Mg6S5Te (P3m1)
functional: PET-OMat-S (machine-learned potential)
arithmetic mean of the Voigt and Reuss shear moduli: 16.67 GPa
polycrystalline Young's modulus (Hill): 44.97 GPa
C11: 74.41 GPa
C12: 40.64 GPa
C13: 36.93 GPa
C33: 69.33 GPa

HfNbFe4 (F-43m)
functional: LAK
calculated band-gap energy: 0.0 eV